{"compound": "ordered Ge₀.₅Sn₂.₅C", "space_group": "R3m", "method": "r2SCAN meta-GGA", "formation energy [eV per atom]": 0.58}
{"compound": "WRu₃ intermetallic", "space_group": "Pmmn", "method": "DFT-LDA", "remark": "doubtful: it includes the strain energy of another functional's geometry", "formation energy [eV per atom]": -0.04}
{"compound": "LaHf₂Ni intermetallic", "space_group": "P4/mmm", "method": "BEEF-vdW", "formation energy [eV per atom]": -0.03}
{"compound": "Ba₂BiO₆Sb", "space_group": "R3̄", "method": "DFT-LDA", "formation energy [eV per atom]": -2.44}
{"compound": "magnesium cadmium zinc telluride Mg₃CdZn₄Te₈", "space_group": "P3m1", "method": "r2SCAN meta-GGA", "formation energy [eV per atom]": -0.73}
{"compound": "ScZrBi intermetallic", "space_group": "I4/mmm", "method": "WC", "formation energy [eV per atom]": -0.54}
{"compound": "AsCuSe", "space_group": "P3̄m1", "method": "RPA@r2SCAN", "formation energy [eV per atom]": -0.10}
{"compound": "ZrRuAg₂ intermetallic", "space_group": "I4/mmm", "method": "MS2", "formation energy [eV per atom]": -0.15}
{"compound": "NiCo₃ intermetallic", "space_group": "Pm3̄m", "method": "OFR2", "formation energy [eV per atom]": -0.01}
{"compound": "gold aluminum telluride AuAlTe₂", "space_group": "I4̄2d", "method": "HSE06 hybrid DFT", "formation energy [eV per atom]": -0.41}
{"compound": "Hg₄MgSSeTe₃", "space_group": "Cm", "method": "r2SCAN+D3(BJ)-ATM", "formation energy [eV per atom]": -0.43}
{"compound": "RuCu₂ intermetallic", "space_group": "Immm", "method": "WC", "remark": "doubtful: it includes the strain energy of another functional's geometry", "formation energy [eV per atom]": 0.32}
{"compound": "F₄O₂Rb₂S", "space_group": "I4/mmm", "method": "GGA-PBEsol", "formation energy [eV per atom]": -2.01}
{"compound": "InSb₃Se₂Te₄", "space_group": "R3m", "method": "rVV10", "formation energy [eV per atom]": -0.21}
{"compound": "AsBiFr₄P₄", "space_group": "Fmm2", "method": "HSE06 hybrid DFT", "remark": "doubtful: it includes the strain energy of another functional's geometry", "formation energy [eV per atom]": -0.37}
{"compound": "HfZrGe2O8", "space_group": "Cmmm", "method": "DFT-LDA", "remark": "doubtful: it includes the strain energy of another functional's geometry", "formation energy [eV per atom]": -2.89}